Q: What does r²SCAN shifted to the HSE06 gap with spin–orbit coupling give for CsRb3I4 (Pm-3m)?
A: The long-wavelength limit of the optical refractive index n∞ is 1.70, the ε∞ is 2.88, the RI at 589 nm is 1.73, the Abbe coefficient is 26, the threshold energy for direct absorption of 1 per micrometer is 4.60 eV and the calculated absorption onset relative to the band gap is 0.04 eV.

Task: estimate the r²SCAN+rVV10 shifted to the HSE06 gap result for BiEuFr (P4/nmm, tetragonal).
Answer: long-wavelength limit of the optical refractive index n∞ 2.68, ε∞ 7.16, RI at 589 nm 2.65, Δn (long-wavelength limit) 0.050, birefringence at 589 nm 0.178 and threshold energy for direct absorption of 1 per micrometer 1.24 eV

Q: What does r²SCAN+rVV10 shifted to the HSE06 gap give for Rb2KAgO2 (Pnnm)?
A: The long-wavelength limit of the optical refractive index n∞ is 1.84, the ε∞ is 3.40, the RI at 589 nm is 1.91, the Δn (long-wavelength limit) is 0.036, the birefringence at 589 nm is 0.038 and the Abbe coefficient is 16.

Q: What does r²SCAN+U shifted to the HSE06 gap give for orthorhombic chromium(III) molybdate?
A: The long-wavelength limit of the optical refractive index n∞ is 1.99, the ε∞ is 3.96, the RI at 589 nm is 2.05, the Δn (long-wavelength limit) is 0.017, the birefringence at 589 nm is 0.019 and the Abbe coefficient is 22.

Task: estimate the r²SCAN+U shifted to the HSE06 gap result for rutile VO2 (P42/mnm).
Answer: long-wavelength limit of the optical refractive index n∞ 2.75, ε∞ 7.58, RI at 589 nm 3.30, Δn (long-wavelength limit) 0.153, birefringence at 589 nm 0.445 and threshold energy for direct absorption of 1 per micrometer 2.10 eV
Experiment gives VO2 (P42/mnm) an electronic permittivity of 9 (rutile, along c, 353 K, metallic phase, free-carrier contribution excluded, infrared lattice modes). Experiment gives VO2 (rutile, P42/mnm) a refractive index of 1.332 (film, at 1500 nm, 338 K, metallic phase, CVD at 550 °C, 0.6 L/min O2, transmittance and reflectance fit).

Task: estimate the r²SCAN shifted to the HSE06 gap result for Ce2Li3NpSe6 (C2/m, monoclinic).
Answer: long-wavelength limit of the optical refractive index n∞ 2.42, ε∞ 5.86, RI at 589 nm 2.64, Δn (long-wavelength limit) 0.187, birefringence at 589 nm 0.341 and threshold energy for direct absorption of 1 per micrometer 2.19 eV

Task: estimate the r²SCAN+U shifted to the HSE06 gap result for Be2F8TlV (R-3, rhombohedral).
Answer: long-wavelength limit of the optical refractive index n∞ 1.52, ε∞ 2.30, RI at 589 nm 1.53, Δn (long-wavelength limit) 0.001, birefringence at 589 nm 0.001 and Abbe coefficient 59

Q: What does r²SCAN+rVV10 shifted to the HSE06 gap give for Pu3S8ScTl4 (R-3m, rhombohedral)?
A: The long-wavelength limit of the optical refractive index n∞ is 2.62, the ε∞ is 6.84, the RI at 589 nm is 2.93, the Δn (long-wavelength limit) is 0.105, the birefringence at 589 nm is 0.327 and the threshold energy for direct absorption of 1 per micrometer is 2.20 eV.

Q: What does r²SCAN shifted to the HSE06 gap give for ordered Rb0.4Na0.6H (C2/m, monoclinic)?
A: The long-wavelength limit of the optical refractive index n∞ is 1.64, the ε∞ is 2.70, the RI at 589 nm is 1.69, the Δn (long-wavelength limit) is 0.005, the birefringence at 589 nm is 0.007 and the Abbe coefficient is 18.

Q: What does r²SCAN+U shifted to the HSE06 gap give for ClH3Ni2O3 (R-3m, rhombohedral)?
A: The long-wavelength limit of the optical refractive index n∞ is 1.75, the ε∞ is 3.06, the RI at 589 nm is 1.77, the Δn (long-wavelength limit) is 0.019, the birefringence at 589 nm is 0.022 and the Abbe coefficient is 45.

Task: estimate the r²SCAN shifted to the HSE06 gap result for SrC2O4·H2O (P-1, triclinic).
Answer: long-wavelength limit of the optical refractive index n∞ 1.56, ε∞ 2.42, RI at 589 nm 1.57, Δn (long-wavelength limit) 0.175, birefringence at 589 nm 0.185 and Abbe coefficient 54

Q: What does r²SCAN shifted to the HSE06 gap give for AgAs2CdLa (P3m1, trigonal)?
A: The long-wavelength limit of the optical refractive index n∞ is 3.76, the ε∞ is 14.1, the RI at 589 nm is 5.28, the Δn (long-wavelength limit) is 0.074, the birefringence at 589 nm is 0.389 and the threshold energy for direct absorption of 1 per micrometer is 1.15 eV.

Task: estimate the r²SCAN+rVV10 shifted to the HSE06 gap result for MoNbS4 (Cmm2, orthorhombic).
Answer: long-wavelength limit of the optical refractive index n∞ 5.11, ε∞ 26.1, RI at 589 nm 3.04, Δn (long-wavelength limit) 1.679, birefringence at 589 nm 0.976 and threshold energy for direct absorption of 1 per micrometer 0.75 eV

Q: What does r²SCAN shifted to the HSE06 gap give for Ba3NaO20Si6Sm3 (Ama2, orthorhombic)?
A: The long-wavelength limit of the optical refractive index n∞ is 1.68, the ε∞ is 2.82, the RI at 589 nm is 1.70, the Δn (long-wavelength limit) is 0.011, the birefringence at 589 nm is 0.012 and the Abbe coefficient is 62.

Q: What does r²SCAN+rVV10 shifted to the HSE06 gap give for C10H18N4O6 (P-1, triclinic)?
A: The long-wavelength limit of the optical refractive index n∞ is 1.60, the ε∞ is 2.56, the RI at 589 nm is 1.62, the Δn (long-wavelength limit) is 0.174, the birefringence at 589 nm is 0.182 and the Abbe coefficient is 59.

Q: What does r²SCAN+rVV10 shifted to the HSE06 gap give for Ca2GeTe3 (Immm)?
A: The long-wavelength limit of the optical refractive index n∞ is 3.33, the ε∞ is 11.1, the Δn (long-wavelength limit) is 0.746, the birefringence at 589 nm is 0.523, the threshold energy for direct absorption of 1 per micrometer is 1.59 eV and the calculated absorption onset relative to the band gap is 0.00 eV.